Calculated properties

- conversion of the adsorbed aluminum complex Al(acac)(CH3)2 to Al(CH3)2* and acac* on CoAl(110) terminated by a plane of aluminum and cobalt atoms, acac: acetylacetonate: RPBE//rev-vdW-DF2 (remark: the program warned about an electronic state; only an estimate, as no saddle converged) TS energy vs. gas-phase reactant 1.36 eV
- splitting of chemisorbed SiClF3 into adsorbed SiF3 and a chlorine adatom on Si-terminated MoSi2(112) with the tetragonal structure: RPBE//rev-vdW-DF2 TS energy vs. gas-phase reactant 0.91 eV
- reaction Ru(PhEt)(chd)* → Ru(cyclo[C(CHCH3)CHCHCHCHCH])(chd)* + H* on Ru(0001) precovered with 10.1 H per nm², 1.59 nm² cell, PhEt: ethylbenzene, chd: 1,3-cyclohexadiene: rev-vdW-DF2 (remark: this method missed its lab check on clean surfaces' barriers; the search may have missed a lower arrangement of the layer; any barrier to entering the layer is left out) TS energy vs. gas-phase reactant -1.25 eV
- reaction NiCp2* → Ni(Cp)* + (Cp)* on Ni/Si-terminated NiSi(111) precovered with 1.9 (Cp) per nm², supercell area of 1.54 nm²: RPBE//rev-vdW-DF2 (remark: any barrier to entering the layer is left out; DFT didn't follow the whole path) TS energy vs. gas-phase reactant 1.75 eV
- elementary step MoO2Cl2* → MoOCl2* + O* on CH3-covered Mo(110) with 3.6 preadsorbed CH3 per nm², supercell area of 1.12 nm²: optB88-vdW//rev-vdW-DF2 (remark: the same calculation in rev-vdW-DF2 missed its lab check on clean surfaces' barriers) TS energy vs. gas-phase reactant -4.58 eV, transition-state destabilisation relative to the clean surface, both energies referenced to the gas (positive = less stable) 0.14 eV
- the reaction SiH3OC(CH3)(CHC(CH3)(O))* → SiH2OC(CH3)(CHC(CH3)(O))* + H* on Rh(111): r2SCAN+rVV10//rev-vdW-DF2 (remark: the same calculation in rev-vdW-DF2 missed its lab check; the path may rise further; the barrier may be far too high, as the path may not begin at the reactant's lowest pose; it probably has a faster way to split; only an estimate, as no saddle converged; the slab's lower magnetic state isn't used; a reactant or product has no intact minimum; further bonds break past the saddle) TS energy vs. gas-phase reactant -1.08 eV
- reaction Co(iPr-amd)2* → Co(CH3CH(CH3)NC(CH2)NCH(CH3)CH3)(iPr-amd)* + H* on Si-terminated CoSi2(111) precovered with 5.4 Cl per nm², 1.49 nm² cell, iPr-amd: N,N'-diisopropylacetamidinate: r2SCAN+rVV10//rev-vdW-DF2 (remark: the same calculation in rev-vdW-DF2 missed its lab check on clean surfaces' barriers; may be bound too weakly, as this method favours another spin) TS energy vs. gas-phase reactant -0.06 eV
- H-elimination step cyclo[CH2CH2CH2CH2CH2]* → cyclo[CH2CH2CH2CH2CH]* + H* on a NiAl(110) slab with Al/Ni termination: RPBE//rev-vdW-DF2 TS energy vs. gas-phase reactant 1.88 eV
- the reaction SiHF3* → SiHF2* + F* on Si-terminated C54-TiSi2(111): RPBE//rev-vdW-DF2 (remark: a lower path, on which other bonds change too, may exist) TS energy vs. gas-phase reactant 1.51 eV
- dissociation of adsorbed C2H6 into 2 adsorbed CH3 on the Si/Ti-terminated Ti5Si3(0001) surface: RPBE//rev-vdW-DF2 (remark: its magnetic state may differ from rev-vdW-DF2's; the program warned about an electronic state) TS energy vs. gas-phase reactant 2.04 eV
- the reaction Si2H6* → 2 SiH3* on Ru/Si-terminated CsCl-type RuSi(110): RPBE//rev-vdW-DF2 (remark: it probably has a faster way to split) TS energy vs. gas-phase reactant -0.84 eV
- bond cleavage in adsorbed SiCl3N(C(CH3)(NCH(CH3)2))(CH(CH3)2) yielding the adsorbates iPr-amd and SiCl3 on silicon-terminated NiSi2(111), iPr-amd: N,N'-diisopropylacetamidinate: optB88-vdW//rev-vdW-DF2 (remark: the same calculation in rev-vdW-DF2 missed its lab check; the saddle is mainly another motion than the bond's breaking) TS energy vs. gas-phase reactant 0.19 eV
- reaction [CH3][N]1[SiH]2[N]([CH3])[C]12[CH3]* → cyclo[C(CH3)N(CH3)SiHN(CH3)]* on Ir(111): r2SCAN+rVV10//rev-vdW-DF2 (remark: the same calculation in rev-vdW-DF2 missed its lab check; it probably has a faster way to split; further bonds break past the saddle) TS energy vs. gas-phase reactant -4.27 eV
- the reaction PtCl2(CO)2* → PtCl2(CO)* + CO* on Si-terminated PtSi(011) (axes b < a < c): rev-vdW-DF2 (remark: this method missed its lab check; it probably has a faster way to split; only an estimate, as no saddle converged) TS energy vs. gas-phase reactant -1.62 eV
- surface dissociation step AlHF2* + * → AlHF* + F* on Al/Ir-terminated IrAl(110): RPBE//rev-vdW-DF2 (remark: the saddle has no imaginary mode on a rigid slab) TS energy vs. gas-phase reactant -1.28 eV
- reaction Al(CH3CH(CH2)CH3)2(dmap)* → Al(CH3CH(CH2)CH3)2* + dmap* on Al-terminated θ-CuAl2(001), dmap: 1-dimethylamino-2-propoxide: RPBE//rev-vdW-DF2 (remark: the barrier may be too low, as DFT didn't follow the whole path; DFT didn't follow the whole path) TS energy vs. gas-phase reactant 0.79 eV